| crystal | system | method | remark | passivation reaction energy (negative if exothermic) exchanging atoms with N2 molecules and H2 molecules, Fermi level at mid-gap of amorphous InGaZnO4 [eV] | passivation reaction energy using NH3 as the source and giving off H2 (negative for exothermic), with E_F at mid-gap of amorphous InGaZnO4 [eV] |
|---|---|---|---|---|---|
| vacant O site with NH introduced, near the interface of amorphous Al2O3 on amorphous InGaZnO4 | 0.4 Å into the amorphous Al2O3 from interface 2 | HSE06 | one site in one model; includes a wider rearrangement of the stack; a lower state of another sort isn't counted; an unsure charge correction; a lower structure may be missing; the passivant doesn't stay bonded at the defect; not checked against measurements | -0.76 | 0.35 |